{"compound": "a free-standing (100) film of 6 cation layers cut from monoclinic (P21/c) Hf0.5Zr0.5O2", "system": "Hf and Zr in alternate planes, with 1 NH3 taken up on each face per 27 Å² cell", "method": "r²SCAN+rVV10", "remark": "not checked against measurements", "cation interlayer relaxation Δd_1,2 vs. bulk (counted from the surface inward, top and bottom averaged) [%]": -1.5, "cation interlayer relaxation Δd_2,3 vs. bulk (counted from the surface inward, top and bottom averaged) [%]": 0.2, "cation interlayer relaxation Δd_3,4 vs. bulk (counted from the surface inward, top and bottom averaged) [%]": -0.3}
{"compound": "a free-standing (100) film of 12 cation layers cut from tetragonal (P42/nmc) HfO2", "system": "indexed on a 3.6 × 3.6 × 5.2 Å cell, bare", "method": "r²SCAN+rVV10", "remark": "this method missed its lab check; it may have no barrier to the lower form; only metastable", "Δd_1,2/d_bulk (cation layers counted from the higher-vacuum-level face) [%]": -16.0, "Δd_2,3/d_bulk (cation layers counted from the higher-vacuum-level face) [%]": 9.8, "Δd_3,4/d_bulk (cation layers counted from the higher-vacuum-level face) [%]": -4.1, "Δd_4,5/d_bulk (cation layers counted from the higher-vacuum-level face) [%]": 4.0, "Δd_5,6/d_bulk (cation layers counted from the higher-vacuum-level face) [%]": -4.5, "Δd_6,7/d_bulk (cation layers counted from the higher-vacuum-level face) [%]": 7.2}
{"compound": "a free-standing (-111) film of 3 cation layers cut from monoclinic (P21/c) ZrO2", "system": "with 4 × (O replaced by 2 F) on each face per 44 Å² cell", "method": "r²SCAN+rVV10", "remark": "not checked against measurements", "cation interlayer relaxation Δd_1,2 vs. bulk (counted from the surface inward, top and bottom averaged) [%]": 5.3}
{"compound": "isolated Al₂O₃(010) slab of 10 cation layers built from the θ phase (C2/m)", "system": "indexed with a = 11.8 Å, b = 2.9 Å, c = 5.6 Å, no adsorbates", "method": "r²SCAN+rVV10", "remark": "this method missed its lab check", "cation interlayer relaxation Δd_1,2 vs. bulk (counted from the surface inward, top and bottom averaged) [%]": 0.2, "cation interlayer relaxation Δd_2,3 vs. bulk (counted from the surface inward, top and bottom averaged) [%]": 0.0, "cation interlayer relaxation Δd_3,4 vs. bulk (counted from the surface inward, top and bottom averaged) [%]": 0.6, "cation interlayer relaxation Δd_4,5 vs. bulk (counted from the surface inward, top and bottom averaged) [%]": -0.1, "cation interlayer relaxation Δd_5,6 vs. bulk (counted from the surface inward, top and bottom averaged) [%]": 0.2}
{"compound": "unsupported slab model of β-Ga₂O₃(010) built from 3 cation layers of the C2/m crystal", "system": "indexed with a = 12.2 Å, b = 3.0 Å, c = 5.8 Å, no adsorbates", "method": "r²SCAN+rVV10", "remark": "this method missed its lab check; the film left that phase as it relaxed, and what it became depends on the search", "cation interlayer relaxation Δd_1,2 vs. bulk (counted from the surface inward, top and bottom averaged) [%]": 1.2}
{"compound": "freestanding anatase (I41/amd) TiO₂ (101) slab with 2 cation layers", "system": "adsorbate-free", "method": "r²SCAN+rVV10", "remark": "this method missed its lab check", "cation interlayer relaxation Δd_1,2 vs. bulk (counted from the surface inward, top and bottom averaged) [%]": -0.7}
{"compound": "isolated slab of 6 cation layers cleaved from bulk rutile SnO₂ (P42/mnm) along the (100) plane", "system": "after in-plane lattice relaxation, areas referred to the as-cut slab, bare surfaces", "method": "r²SCAN+rVV10", "remark": "this method missed its lab check", "cation interlayer relaxation Δd_1,2 vs. bulk (counted from the surface inward, top and bottom averaged) [%]": 1.1, "cation interlayer relaxation Δd_2,3 vs. bulk (counted from the surface inward, top and bottom averaged) [%]": 0.3, "cation interlayer relaxation Δd_3,4 vs. bulk (counted from the surface inward, top and bottom averaged) [%]": 0.3}
{"compound": "free-standing (0001) film of 10 cation layers cut from layered hexagonal (P63/mmc) ZnO", "system": "indexed with a = 3.4 Å, b = 3.4 Å, c = 4.4 Å, no adsorbates", "method": "r²SCAN+rVV10", "remark": "this method missed its lab check", "cation interlayer relaxation Δd_1,2 vs. bulk (counted from the surface inward, top and bottom averaged) [%]": -2.2, "cation interlayer relaxation Δd_2,3 vs. bulk (counted from the surface inward, top and bottom averaged) [%]": 0.4, "cation interlayer relaxation Δd_3,4 vs. bulk (counted from the surface inward, top and bottom averaged) [%]": -0.2, "cation interlayer relaxation Δd_4,5 vs. bulk (counted from the surface inward, top and bottom averaged) [%]": -0.2, "cation interlayer relaxation Δd_5,6 vs. bulk (counted from the surface inward, top and bottom averaged) [%]": -0.2}